- γ-TiAl(110), Al termination, with O in a subsurface interstitial site, indices of the four-atom cell, the most weakly bound atom of an adsorbed layer of 10.2 O atoms/nm² (7 per cell), with the others left on the surface, most stable site 2.15 to 5 Å deep: BEEF-vdW on rescaled rev-vdW-DF2 geometries (remark: the same calculation in rev-vdW-DF2 missed its lab check on pure metals) energy relative to the adsorbed state O* 0.80 eV
- amorphous In-Ga-Zn oxide (In:Ga:Zn = 1:4:1), O atom (bonded to 1 In and 2 Ga at 1.84 to 2.08 Å) (the lower in coupling of 2 such), defect-free, quenched sample 6: r2SCAN (remark: such values missed their lab check; a learned potential made the glass) oxygen-17 quadrupolar coupling C_Q 5.55 MHz, quadrupolar asymmetry parameter η_Q 0.17
- one Pt_Si substitutional defect at 5.1 Å depth under the C49-TiSi2(021) surface with Si termination, axes a < c < b: rev-vdW-DF2 (remark: the real surface would probably be partly covered by its own adatoms) vertical offset of Pt above the highest atoms of the clean substrate -5.16 Å, Pt offset from the lattice site 0.15 Å, Pt–Si nearest-neighbour distance 2.50 Å, Pt–Ti nearest-neighbour distance 2.68 Å, Bader charge on Pt -1.38 e, maximum displacement of the host atoms 0.15 Å
- elementary reaction Hf(N(CH3)2)3(ad) → Hf(N(CH3)2)2(ad) + N(CH3)2(ad) on HfN(100) (Hf/N-terminated): r²SCAN+rVV10//rev-vdW-DF2 (remark: the same calculation in rev-vdW-DF2 missed its lab check) forward activation barrier from the adsorbed reactant 1.09 eV
- clean, dimerized Si0.5Ge0.5(100) with p(2x2) dimer buckling, Ru atom (bonded to H and 6 C, and to 2 Si and Ge of the surface) of intact adsorbed Ru(EtCp)2, coverage 0.82 per nm²: r²SCAN ΔSCF on r²SCAN+rVV10 geometries (remark: its lab check passed, but had no case like this; one random arrangement of the alloy; partly dissociated, with a bond stretched by over 18%; its calibration, in a metal, may not carry over; less sure for a transition metal in a compound) Ru 3d5/2 BE (vs. E_vac of the adsorbate-free surface, one-point calibration to experiment) 285.42 eV
- polar o-HfO2 with 6.25% of the cations replaced by Mg and 3.12% of the O sites left vacant as compensation, (111) film at -2% biaxial strain, one quasi-random Hf30Mg2O62 cell, uniform polarization reversal with oxygen crossing the cation planes, through Pbcm: LDA (remark: the same calculation in r2SCAN+rVV10 missed its lab check; real films switch at far lower fields) theoretical intrinsic coercivity from the steepest slope of the polarization-reversal path, forward 26.2 MV/cm, E_c,int from the path's maximum slope, backward direction 18.1 MV/cm
- 2×1-reconstructed Ge(001), otherwise H-terminated, reaction B2H6(g) → BH3* + BH3(g) (dissociative adsorption; one BH3 stays on the Ge atom) at the two atoms of one dimer (bare Ge and bare P), 2.56 nm² cell: r²SCAN+rVV10 ZPE correction to the adsorption energy of the unreacted adsorbed state 0.03 eV, zero-point energy correction to the reaction energy from the separated reactants to the separated products -0.24 eV
- V_O–N complex near the a-HfO2/a-SiO2 interface, 1.5 Å into the amorphous SiO2 from interface 1: HSE06 (remark: one site in one model) net magnetic moment (spin only) in charge state 0 1 Bohr magnetons, shortest bond distance from the N atom, to a neighbouring Si, charge state 0 1.774 Å, atomic charge of N in the intrinsic atomic orbital basis, charge state 0 -0.78 e, Hirshfeld spin moment of the N atom carrying the most spin, charge state 0 0.65 Bohr magnetons